First-principles data

HSE06 predicts that In2O (P-3m1, No. 164) has a calculated VBM–CBM gap of 0.0 eV.
r2SCAN gives CuBiO2 (R-3m, No. 166) a compression modulus of 109 GPa.